Simulation summary

| Compound | Space group | Functional | Shear modulus (Hill average) [GPa] | Young's modulus (Hill average) [GPa] | Elastic constant C11 [GPa] | Elastic constant C12 [GPa] | Elastic constant C13 [GPa] |
|---|---|---|---|---|---|---|---|
| ZrP2O6F2 | P-3m1 | rev-vdW-DF2 | 29.55 | 70.31 | 162.5 | 55.38 | 18.06 |